With r2SCAN+D4, we obtain for beta-selenium monobromide a computed least direct gap of 2.10 eV.
Calculations on tungsten molybdenum selenide (WMo2Se6) (No. 187) with HSE06 yield a computed least direct gap of 1.69 eV.